Calculated properties

r²SCAN+D3(BJ) run on CAl4Cl6O (R3m, No. 160) finished: lowest ω_opt(Γ) (< 0 if imaginary) = -95.65 cm-1
GGA-PBEsol run on InAl3N3As (R3m, No. 160), +0.75% biaxial strain in the (0001) plane finished: lowest ω_opt(Γ) (< 0 if imaginary) = 70.48 cm-1
r²SCAN run on MgMoNi2C (P4/mmm, No. 123), on the lattice of MgFeNi2C finished: lowest ω_opt(Γ) (< 0 if imaginary) = -150.6 cm-1
GGA-PBEsol run on HfTiCu4Al2 (P-6m2, No. 187) finished: lowest ω_opt(Γ) (< 0 if imaginary) = 119.6 cm-1, phonon-limited in-plane resistivity ρ_ab at 300 K = 28.51 μΩ-cm, ρ_ph(300 K) along c = 23.32 μΩ-cm, electron-phonon coupling strength λ = 0.243, 300 K electron mean free path = 7.634 nm
HSE06 run on Be2Cd3STe4 (R3m, No. 160) finished: lowest ω_opt(Γ) (< 0 if imaginary) = -151.1 cm-1
r²SCAN run on AlB4N5 (Imm2, No. 44) finished: lowest ω_opt(Γ) (< 0 if imaginary) = 307.1 cm-1, mean κ_lat (T = 300 K) = 188.6 W/(m·K), mean phonon thermal conductivity κ_ph at 300 K, excluding phonon-isotope scattering = 215.9 W/(m·K)
GGA-PBEsol run on Zn5Cu4 (I4/mmm, No. 139), at 16 GPa finished: lowest ω_opt(Γ) (< 0 if imaginary) = 129.3 cm-1
rVV10 run on HfPt2S5Se (P3m1) finished: lowest ω_opt(Γ) (< 0 if imaginary) = 23.98 cm-1